{"compound": "Si0.5Ge0.5(100)-(2×1), with one H on each dimer atom", "system": "surface Si atom (bonded to H, Si and Ge, and to C of the adsorbate; 0.1 Å above the adsorbate-free surface's top heavy atom) beside reacted CO (inserted into a surface Ge-Si bond), coverage 0.82 per nm²", "method": "r2SCAN on r2SCAN+rVV10 geometries", "remark": "one random arrangement of the alloy; other products may be lower", "Bader charge of Si (ground state) [e]": 1.32, "Bader charge of Si (with the core hole, counting its charge) [e]": 0.17}
{"compound": "Ge (germanium)", "system": "substitutional Cu (CuGe), net spin 1 μB at charge 0 and 2 μB at charge -1", "method": "DD-r2SCAN", "remark": "the spin is unsure; depends on the cell's size; such values missed their lab check", "emission width at 0 K (electron capture at charge 0) [eV]": 0.04, "emission width at 0 K (hole capture at charge -1) [eV]": 0.03}
{"compound": "vacuum-separated HfO2 (001) slab containing 6 cation layers and constructed from the monoclinic structure (space group P21/c)", "system": "2×1 cell, bare, doped with 1 Si for Hf per 53 Å² cell, dopants in the middle layers", "method": "r2SCAN+rVV10", "remark": "not checked against measurements; the k-mesh can miss a band edge", "ionisation energy (face with the higher vacuum level) [eV]": 7.42, "ionisation energy (face with the lower vacuum level) [eV]": 7.30, "electron affinity (face with the higher vacuum level) [eV]": 3.34, "electron affinity (face with the lower vacuum level) [eV]": 3.21, "computed band gap (counting any surface states) [eV]": 4.08}
{"compound": "one Ga atom filling a single Ta vacancy 1.3 Å beneath the Al-terminated (110) facet of Al3Ta", "system": "Ga relaxes off the site", "method": "rev-vdW-DF2", "remark": "this method missed its lab check on pure metals", "substitution energy (Ga taken from gaseous GaH3 minus 3/2 H2, Ta returned to solid Ta) [eV]": -0.11, "segregation energy (from the like site 4.0 Å deep, negative if this site is favored) [eV]": -0.54}
{"compound": "a-ZrSiO4", "system": "reaction Zr-O + H2O → Zr-OH + H-O of one molecule with one Zr-O bond, at one 2.09 Å bond picked for a low transition state, with the attacked Zr bonded to 5 O, and the leaving O to 3 Zr at angles of 98° and 149° to the bond", "method": "r2SCAN on r2SCAN+rVV10 geometries", "remark": "the same calculation in r2SCAN+rVV10 missed its lab check on reaction energies; a learned potential made the glass; other bonds change too; the search is unsure in glasses with a metal; the attacked bond doesn't fully break", "reaction energy (from the free gas and the empty glass, negative if favourable) [eV]": -1.09}
{"compound": "Si–Si bond cleavage in Si(SiH3)F2-SiH3 (a cluster model of silicon) via acid hydrolysis with aqueous H3O⁺", "system": "3 further explicit waters, etchant at 1 mol/L, direct path with no adduct", "method": "r2SCAN-D4/SMD//B3LYP-D4", "remark": "this method missed its lab check; the change with temperature is unreliable; probably too high, as the hydronium must stay beside the bond", "log10 of the Eyring rate per bond in s⁻¹ (80 °C, 1 mol/L of etchant)": -10.4, "log10 of the Eyring rate per bond in s⁻¹ (160 °C, 1 mol/L of etchant)": -7.8}
{"compound": "2H-MoSe2", "space_group": "P63/mmc", "system": "Sn on Mo's site", "method": "DD-RSH-CAM", "zero phonon line (electron capture at charge 0) [eV]": 0.88, "relaxation energy (electron capture at charge 0) [eV]": 0.02, "emission peak if radiative (electron capture at charge 0) [eV]": 0.86, "emission width at 300 K (electron capture at charge 0) [eV]": 0.08}
{"compound": "gaseous HfCp2Cl2", "method": "ωB97X-D3(BJ)", "dipole moment [D]": 4.73}
{"compound": "amorphous oxide of In and Zn in the atomic ratio 1:1", "system": "O atom (bonded to 4 In; 3.77 Å from the defect) at interstitial H (charge -1; as H on metal; nearest metals Zn at 1.7 Å, Zn at 1.8 Å, In at 2.8 Å, Zn at 2.9 Å and Zn at 3.1 Å)", "method": "DFT (r2SCAN)", "remark": "not checked against measurements; a learned potential made the glass; usually not the lowest form at this charge; without the cell's charged background, about 0.2 eV higher per unit of positive charge; with the core hole its sign may differ", "initial-state O 1s binding-energy shift (relative to its element's mean in the defect-free film) [eV]": 0.06, "initial-state O 1s binding-energy shift (relative to the same atom without the defect) [eV]": -0.05}
{"compound": "PdHf2", "space_group": "Fd-3m", "system": "r2SCAN structure", "method": "DFT (PBEsol)", "remark": "it has a gap, or nearly one, in some functional, so may be no metal", "ballistic conductance per area (across the (001) plane) [×10¹⁵ S/m²]": 0.443, "ballistic conductance per area (across the (110) plane) [×10¹⁵ S/m²]": 0.431, "ballistic conductance per area (across the (111) plane) [×10¹⁵ S/m²]": 0.437}
{"compound": "amorphous In-Ga oxide (In:Ga = 3:1)", "system": "O atom (bonded to 4 In; 3.09 Å from the defect) at interstitial H (charge -1; as H on metal; nearest metals Ga at 1.7 Å, In at 1.7 Å, Ga at 2.6 Å, In at 2.9 Å and In at 3.4 Å)", "method": "LAK on r2SCAN geometries", "remark": "such values missed their lab check; a learned potential made the glass; usually not the lowest form at this charge; includes a lasting rearrangement of the glass", "quadrupole coupling C_Q of ¹⁷O [MHz]": -2.66}
{"compound": "V_O defect in the interface region of a-Al2O3 on a-InGaZnO4", "system": "6.6 Å into the amorphous InGaZnO4 from interface 2, total charge +2, reaction: H in the O vacancy + H on a nearby anion → the vacancy + H2", "method": "DFT (r2SCAN)", "remark": "one path at one site in one model; the reactants have a lower arrangement; only H's modes are counted; not checked against measurements", "zero-point correction to the forward barrier (with hydrogen) [eV]": -0.152, "zero-point correction to the forward barrier (with deuterium) [eV]": -0.107, "zero-point correction to the reverse barrier (with hydrogen) [eV]": -0.053, "zero-point correction to the reverse barrier (with deuterium) [eV]": -0.038, "zero-point correction to the reaction energy (with hydrogen) [eV]": -0.098, "zero-point correction to the reaction energy (with deuterium) [eV]": -0.070}